DFT results

[harmonic transition-state theory on rev-vdW-DF2] reaction Ti(N(CH3)2)4* → Ti(N(CH3)2)3* + N(CH3)2* on Si-terminated C54-TiSi2(111) precovered with 3.9 N(CH3)2 per nm², slab cell with a surface area of 1.82 nm² (remark: this method missed its lab check on clean surfaces' barriers; the search may have missed a lower arrangement of the layer; may be too fast, as any rise to the separated fragments isn't counted): log10 of the forward rate constant in s⁻¹ at 200 °C = -14.7, log10 of the forward rate constant in s⁻¹ at 300 °C = -10.3, log10 of the forward rate constant in s⁻¹ at 400 °C = -7.2, log10(s_r) at 300 °C, with s_r the reactive sticking coefficient without blocking by the layer = -23.9
[harmonic transition-state theory on rev-vdW-DF2] elementary step SiH4* → SiH3* + H* on the Co/Si-terminated CoSi(100) surface precovered by 1.3 iPr-amd nm⁻², 1.56 nm² cell, iPr-amd: N,N'-diisopropylacetamidinate (remark: this method missed its lab check on clean surfaces' barriers; it may split as it lands; the saddle has no imaginary mode on a rigid slab; the saddle is mainly another motion than the bond's breaking): log10 of the forward rate constant in s⁻¹ at 200 °C = 12.2, log10 of the forward rate constant in s⁻¹ at 300 °C = 12.2, log10 of the forward rate constant in s⁻¹ at 400 °C = 12.3
[harmonic transition-state theory on rev-vdW-DF2] ZrCl4* + AlH3* → AlH3Cl* + ZrCl3* over Al-terminated ZrAl3(110) in the D0_23 structure (remark: this method missed its lab check on barriers): log10 of the forward rate constant in site⁻¹ s⁻¹ at 200 °C and unit coverages = 0.2, log10 of the forward rate constant in site⁻¹ s⁻¹ at 300 °C and unit coverages = 2.4, log10 of the forward rate constant in site⁻¹ s⁻¹ at 400 °C and unit coverages = 4.0, common logarithm of the rate constant of the back reaction in s⁻¹ per site, at 300 °C and unit coverages = 9.1
[harmonic transition-state theory on rev-vdW-DF2] CH3* → CH2* + H* on Si/Ti-terminated Ti5Si3(0001) (remark: this method missed its lab check on barriers; the program warned about an electronic state): log10 of the forward rate constant in s⁻¹ at 200 °C = 3.4, log10 of the forward rate constant in s⁻¹ at 300 °C = 5.2, log10 of the forward rate constant in s⁻¹ at 400 °C = 6.5, common logarithm of the rate constant of the back reaction in s⁻¹ per site, at 300 °C and unit coverages = -2.0